Computed values

We ran r2SCAN on Pa3Be2Si4 in C2/m, monoclinic and found that its imaginary part of the interband dielectric function at 0.5 eV is 95, its imaginary part of the interband dielectric function at 0.75 eV is 66, its imaginary part of the interband dielectric function at 1 eV is 31, its imaginary part of the interband dielectric function at 1.25 eV is 21, its imaginary part of the interband dielectric function at 1.5 eV is 16 and its imaginary part of the interband dielectric function at 2 eV is 13.
When Ta6Fe5Rh in Immm, orthorhombic is calculated with r2SCAN, the plasma frequency is 4.12 eV, the root-mean-square Fermi velocity is 3.82 ×10⁵ m/s, the resistivity–mean free path product (ρλ) is 12.0 ×10⁻¹⁶ Ω m², the lowest Drude plasma frequency is 4.04 eV, the largest intraband plasma frequency is 4.19 eV and the resistivity × MFP along the best axis is 11.4 ×10⁻¹⁶ Ω m².
When CaMgNp2O8 in Cmmm is calculated with r2SCAN, the hull distance is 26 meV/atom, the cohesion energy is 6.05 eV per atom, the density is 6.87 g/cm3 and the ΔEf with SOC is -3.160 eV per atom.
When YbRu3B2 in P6/mmm, hexagonal is calculated with r2SCAN, the B0 is 229 GPa.
When Ag5AsSe4 in P1, triclinic is calculated with r2SCAN+rVV10 shifted to the HSE06 gap, the index of refraction at 589 nm along a principal axis tilted 26° from a is 3.77, the principal index of refraction at λ = 589 nm with vibration direction 15° from c is 4.09 and the index of refraction at 30° to the b-axis for a wavelength of 589 nm is 4.25.
When ErNi4P2 in P42/mnm is calculated with r2SCAN, the optical dielectric constant (real part, 633 nm) is -3.5 and the dielectric loss factor ε″ at 633 nm wavelength is 14.
We ran r2SCAN on La3CoIn in C2/m and found that its Bader partial charge averaged over La sites is 0.98 e, its Bader partial charge averaged over Co sites is -1.52 e and its Bader partial charge averaged over In sites is -1.41 e.
We ran r2SCAN on Sc4Pd3Zn2 in C2/m, monoclinic and found that its minimum palladium–zinc bond distance d_min is 2.65 angstrom and its minimum scandium–palladium bond distance d_min is 2.65 angstrom.
When LaZnGa2 in Cmcm, orthorhombic is calculated with r2SCAN, the nearest-neighbour Ga–Ga distance is 2.54 angstrom, the minimum zinc–gallium bond distance d_min is 2.73 angstrom and the minimum lanthanum–gallium bond distance d_min is 3.11 angstrom.
When Ti5H6 in Immm, orthorhombic is calculated with r2SCAN, the bare intraband plasma frequency ħω_p is 2.78 eV, the lowest principal unscreened plasma frequency is 1.85 eV, the lowest plasmon frequency is 12.93 eV, the opaque-surface solar absorptance α_sol is 44 %, the daylight transmission at 10 nm thickness is 26 % and the hyperbolic bandwidth is 0.00 eV.
We ran r2SCAN on HfVB2 in Amm2 and found that its DOS at EF is 0.36 per eV per atom.
We ran r2SCAN on ZrNb2Ge2 in P4/mbm, tetragonal and found that its mean imaginary dielectric constant ε₂ due to interband transitions at wavelengths of 800 to 2500 nm is 42.
We ran r2SCAN on La5Pt2Au2 in Cmce, orthorhombic and found that its gold 5d occupation number per atom is 9.5 and its normalized first moment of the occupied Au 5d projected density of states about EF is -5.00 eV.
We ran r2SCAN+rVV10 on the 119Sn nuclear gamma resonance (NGR) spectrum of Na2ZnSn2S6 in Fdd2, orthorhombic and found that its Sn IS vs. CaSnO3 or SnO2 is 1.33 mm/s, its QS(Sn) is -0.73 mm/s, its main component Vzz of the EFG tensor at Sn is 8.09 ×10²¹ V/m² and its Sn quadrupolar asymmetry parameter ηQ is 0.75.
We ran r2SCAN on Li4RaP2 in R-3m, rhombohedral and found that its energy separation between the two highest valence bands is 0.00 eV.
We ran r2SCAN on Ta5P4 in I4/m, tetragonal and found that its imaginary part of the interband dielectric function at 3 eV is 13 and its imaginary part of the interband dielectric function at 5 eV is 11.